First-principles data

| Compound | Space group | Functional | Calculated energy gap [eV] |
|---|---|---|---|
| Sr₂VCl₆ | P321 | HSE06 | 4.45 |
| MnCo₂Al₈ | Cmmm | r2SCAN | 0.00 |
| Ca₃Bi₂O | Cmcm | HSE06 | 0.00 |
| Zn₂GeSe₄ | I4̄2m | HSE06 | 2.54 |